{"compound": "orthorhombic Ag2GeS3", "space_group": "Cmc2_1, No. 36", "system": "-3.6% [010] uniaxial strain", "method": "PBEsol", "strain energy E_s [meV per atom]": 4.464, "uniaxial stress (+ tensile, − compressive) [GPa]": -1.738}
{"compound": "tetragonal Cu2CrGeSe4", "space_group": "I-42m, No. 121", "system": "under biaxial strain of -3% in the (001) plane", "method": "CHGNet 0.3.0 (machine-learned potential)", "strain energy E_s [meV per atom]": 3.119, "average in-plane stress (tensile positive) [GPa]": -0.754}
{"compound": "Ga2TeS", "space_group": "P-3m1", "system": "-0.8% uniaxial strain along [1-100]", "method": "BEEF-vdW", "strain energy E_s [meV per atom]": 0.268, "uniaxial stress (+ tensile, − compressive) [GPa]": -0.506}
{"compound": "cubic FePd7", "space_group": "Fm-3m, No. 225", "system": "under biaxial strain of +2.25% in the (110) plane", "method": "SevenNet-0 (machine-learned potential)", "strain energy E_s [meV per atom]": 10.93, "average in-plane stress (tensile positive) [GPa]": 5.022}
{"compound": "tetragonal CoPt2", "space_group": "I4/mmm, No. 139", "system": "under biaxial strain of +1% in the (001) plane", "method": "MACE-MPA-0 (machine-learned potential)", "strain energy E_s [meV per atom]": 2.837, "average in-plane stress (tensile positive) [GPa]": 3.084}
{"compound": "tetragonal InGa2", "space_group": "I4/mmm, No. 139", "system": "under biaxial strain of +3% in the (001) plane", "method": "BEEF-vdW", "remark": "doubtful: the k-mesh, or the interpolation on it, may be too coarse", "strain energy E_s [meV per atom]": 4.083, "average in-plane stress (tensile positive) [GPa]": 1.027}
{"compound": "cristobalite-type GeO2", "space_group": "P4_12_12, No. 92", "system": "-2% [100] uniaxial strain", "method": "r2SCAN", "strain energy E_s [meV per atom]": 1.081, "uniaxial stress (+ tensile, − compressive) [GPa]": -0.870}
{"compound": "rhombohedral V3Al2C2N3", "space_group": "R3m, No. 160", "system": "under biaxial strain of -1% in the (10-10) plane", "method": "MACE-MPA-0 (machine-learned potential)", "strain energy E_s [meV per atom]": 2.418, "average in-plane stress (tensile positive) [GPa]": -4.458}
{"compound": "tetragonal Pd6AuCu", "space_group": "P4/mmm, No. 123", "system": "-2.4% [001] uniaxial strain", "method": "PBEsol", "strain energy E_s [meV per atom]": 2.682, "uniaxial stress (+ tensile, − compressive) [GPa]": -2.240}
{"compound": "rhombohedral Ag4CuCl5", "space_group": "R3m, No. 160", "system": "under biaxial strain of +0.8% in the (0001) plane", "method": "PBEsol", "strain energy E_s [meV per atom]": 0.099, "average in-plane stress (tensile positive) [GPa]": 0.160}
{"compound": "SrHg2InBi", "space_group": "C2/m", "system": "+2% biaxial strain in the (010) plane", "method": "r2SCAN", "remark": "doubtful", "strain energy E_s [meV per atom]": 3.279}
{"compound": "cubic ZrFeCo4", "space_group": "F-43m, No. 216", "system": "under biaxial strain of -1.2% in the (001) plane", "method": "LDA", "strain energy E_s [meV per atom]": 3.608, "average in-plane stress (tensile positive) [GPa]": -4.171}
{"compound": "tetragonal Ti4Mo", "space_group": "I4/m, No. 87", "system": "under uniaxial strain of +1.5% in the [100] direction, other dimensions fixed", "method": "EAM (force field)", "strain energy E_s [meV per atom]": 2.287, "uniaxial stress (+ tensile, − compressive) [GPa]": 2.788}
{"compound": "tetragonal Mn2Al", "space_group": "I4/mmm, No. 139", "system": "biaxially strained by +1% in the (110) plane, cell otherwise fixed", "method": "MACE-MPA-0 (machine-learned potential)", "strain energy E_s [meV per atom]": 2.536, "average in-plane stress (tensile positive) [GPa]": 3.338}
{"compound": "monoclinic BiTeS", "space_group": "C2/m, No. 12", "system": "under biaxial strain of -1% in the (001) plane", "method": "PBEsol", "strain energy E_s [meV per atom]": 1.340, "average in-plane stress (tensile positive) [GPa]": -0.729}
{"compound": "monoclinic C5H4N2Se2", "space_group": "P2_1/m, No. 11", "system": "under biaxial strain of +1% in the (010) plane", "method": "rVV10", "strain energy E_s [meV per atom]": 0.421, "average in-plane stress (tensile positive) [GPa]": 0.547}
{"compound": "InGa5P2As4", "space_group": "Pm", "system": "+2.4% biaxial strain in the (001) plane", "method": "PET-OMAD-S (machine-learned potential)", "strain energy E_s [meV per atom]": 11.37, "average in-plane stress (tensile positive) [GPa]": 3.192}
{"compound": "orthorhombic BaAu", "space_group": "Pnma, No. 62", "system": "+1.5% [010] uniaxial strain", "method": "PET-MAD-S 1.6 (machine-learned potential)", "strain energy E_s [meV per atom]": 0.617, "uniaxial stress (+ tensile, − compressive) [GPa]": 0.348}
{"compound": "orthorhombic In3Ga3PSb5", "space_group": "Pmm2, No. 25", "system": "under biaxial strain of -3.6% in the (001) plane", "method": "PET-MAD-S 1.6 (machine-learned potential)", "strain energy E_s [meV per atom]": 19.45, "average in-plane stress (tensile positive) [GPa]": -3.786}
{"compound": "NaFeAlH6", "space_group": "P312", "system": "-0.75% biaxial strain in the (0001) plane", "method": "r2SCAN", "strain energy E_s [meV per atom]": 0.653, "average in-plane stress (tensile positive) [GPa]": -1.415}
{"compound": "trigonal In2AgAu3Sn3", "space_group": "P3m1, No. 156", "system": "applied [11-20]–[0001] shear of +4.5%", "method": "r2SCAN", "strain energy E_s [meV per atom]": 2.017, "shearing stress (τ) [GPa]": 0.716}
{"compound": "cubic Mg7CdSi4", "space_group": "P-43m, No. 215", "system": "applied [110]–[001] shear of +1.5%", "method": "r2SCAN", "strain energy E_s [meV per atom]": 0.644, "shearing stress (τ) [GPa]": 0.678}
{"compound": "CdHg4Se3STe", "space_group": "C2221", "system": "-1% biaxial strain in the (010) plane", "method": "HSEsol", "strain energy E_s [meV per atom]": 0.839, "average in-plane stress (tensile positive) [GPa]": -0.455}
{"compound": "orthorhombic K2SI3Br3", "space_group": "Fmm2, No. 42", "system": "biaxially strained by +2.4% in the (001) plane, cell otherwise fixed", "method": "PBEsol", "strain energy E_s [meV per atom]": 3.239, "average in-plane stress (tensile positive) [GPa]": 0.638}
{"compound": "rhombohedral SnSi7C2Ge6", "space_group": "R3m, No. 160", "system": "under biaxial strain of -0.8% in the (0001) plane", "method": "PBEsol", "strain energy E_s [meV per atom]": 1.566, "average in-plane stress (tensile positive) [GPa]": -1.623}
{"compound": "rhombohedral Cd2Hg3S5", "space_group": "R3m, No. 160", "system": "-1.2% [1-100] uniaxial strain", "method": "PBEsol", "strain energy E_s [meV per atom]": 0.544, "uniaxial stress (+ tensile, − compressive) [GPa]": -0.538}
{"compound": "rhombohedral CoSc2O", "space_group": "R-3m, No. 166", "system": "-3% [0001] uniaxial strain", "method": "PET-OMat-S (machine-learned potential)", "strain energy E_s [meV per atom]": 6.237, "uniaxial stress (+ tensile, − compressive) [GPa]": -4.400}
{"compound": "Bi-IV", "system": "under uniaxial strain of -3% in the [010] direction, other dimensions fixed", "method": "HSEsol", "remark": "doubtful", "strain energy E_s [meV per atom]": 7.343}
{"compound": "tetragonal Rb2CaMgSb2", "space_group": "P-4m2, No. 115", "system": "+0.5% [001] uniaxial strain", "method": "r2SCAN", "strain energy E_s [meV per atom]": 0.067, "uniaxial stress (+ tensile, − compressive) [GPa]": 0.128}
{"compound": "monoclinic Ge3As2Sb", "space_group": "C2/m, No. 12", "system": "under biaxial strain of +3% in the (001) plane", "method": "rev-vdW-DF2", "strain energy E_s [meV per atom]": 12.54, "average in-plane stress (tensile positive) [GPa]": 2.532}
{"compound": "GaAlPAs", "space_group": "Pmm2", "system": "-2% biaxial strain in the (001) plane", "method": "PBEsol", "strain energy E_s [meV per atom]": 7.002, "average in-plane stress (tensile positive) [GPa]": -2.609}
{"compound": "tetragonal Cd2SeTe", "space_group": "P-4m2, No. 115", "system": "+2% [100] uniaxial strain", "method": "CHGNet 0.3.0+D3(BJ) (machine-learned potential)", "strain energy E_s [meV per atom]": 0.267, "uniaxial stress (+ tensile, − compressive) [GPa]": 0.064}